compound  symmetry  case  method  remark  a_iso(²⁷Al) [MHz]  axial part b of the aluminum-27 hyperfine interaction (A∥ = A_iso + 2b) [MHz]
AlN (aluminum nitride)  -  Al vacancy, charge -1, spin 1, about Cs symmetry, nucleus: Al with 4 N at 1.87 to 1.93 Å, 1.87 Å from the atom with the most spin, mean of 2 alike  r2SCAN on HSE06 geometries  the isotropic part lacks core polarization  -13.4  0.35
α-Al2O3  R-3c  N on O's site next to N on O's site, charge +1, spin 1/2, about C1 symmetry, nucleus: Al with 4 O at 1.76 to 2.22 Å and 2 N at 1.86 to 2.05 Å, 2.05 Å from the atom with the most spin  PBEsol on HSE06 geometries  the isotropic part lacks core polarization  -2.32  3.71